Computed values

According to r2SCAN+rVV10, the reaction Ru(PhEt)(Et-chd) → Ru(PhEt)* + Et-chd* (Ru(PhEt)(Et-chd) = (1-ethyl-1,4-cyclohexadiene)(ethylbenzene)ruthenium) at a full inhibitor layer of ethanol (bound by EtOH → C2H5O* + ½ H2; 6.7 per nm²), less one molecule per cell, on bare TiN(100) (1.78 nm² cell) (remark: not checked against measurements; from a constrained structure, not a true saddle; its electronic state is in doubt) has a ΔE_TS (vs. separated reactants) of 4.40 eV, an energy barrier with respect to the adsorbed state of 5.17 eV and a ΔE_TS, inhibited minus uninhibited surface, each at its best site of 4.29 eV.
According to ωB97M-V//r2SCAN+rVV10, the reaction [C2F3O2]* + MoO2Cl2 → Cl* + [C2F3O2]MoO2Cl at a full inhibitor layer of CF3COOH (bound by CF3COOH + NH2* → C2O2F3* + NH3; 3.4 per nm²) on a-Si3N4 slab terminated by NH2 (4.3 nm⁻²) and NH (4.3 nm⁻²) (cell footprint 1.16 nm²) (remark: not checked against measurements; its edge-sharing tetrahedra may be unusually reactive; one patch of a glass that a learned potential made; the slab has a lower form) has a ΔE_TS (vs. separated reactants) of 1.24 eV, an energy barrier with respect to the adsorbed state of 2.06 eV, a reaction energy with the products still adsorbed, referenced to the separated reactants of 0.23 eV and a ΔE_r for non-interacting reactants going to non-interacting products of 0.78 eV.
According to ωB97M-V//r2SCAN+rVV10, the reaction O-H* + Ru(acac)2(CO)2 → O-Ru(acac)(CO)2* + Hacac (Ru(acac)2(CO)2 = bis(acetylacetonato)dicarbonylruthenium) at a full inhibitor layer of (dimethylamino)trimethylsilane (bound by SiMe3(NMe2) + H* → SiC3H9* + C2H7N; 2.8 per nm²) on amorphous SiO2 with 4.1 OH per nm² (1.45 nm² cell) (remark: not checked against measurements; from a constrained structure, not a true saddle; one patch of a glass that a learned potential made; the slab has a lower form) has a ΔE_TS (vs. separated reactants) of 2.79 eV, an energy barrier with respect to the adsorbed state of 3.73 eV and a ΔE_TS, inhibited minus uninhibited surface, each at its best site of 3.02 eV.
At the optB88-vdW//r2SCAN+rVV10 level, the reaction O-H* + MoO2Cl2 → O-MoO2Cl* + HCl at a full inhibitor layer of aniline (bound by aniline + OH* → C6H6N* + H2O; 2.3 per nm²) on hydroxylated monoclinic ZrO2(-111), with 4.5 bridging OH per nm² (1.33 nm² cell) (remark: not checked against measurements; from a constrained structure, not a true saddle; the products lie above the transition state) shows a ΔE_TS (vs. separated reactants) of -0.55 eV and a ΔE_TS, inhibited minus uninhibited surface, each at its best site of 1.31 eV.